Simulation summary

Sr₂HfS₄ (Pbam) was studied in DFT-PBEsol, where its bulk modulus K equals 58 GPa.

LaAg₇O₁₂ (Im-3) was studied in MACE-MPA-0 (machine-learned potential), where its bulk modulus K equals 127 GPa.

Within BEEF-vdW, LaSeH (P-6m2) is found to have a bulk modulus K of 69 GPa.

TiMo (Pmmn) was studied in EAM (force field), where its bulk modulus K equals 166 GPa.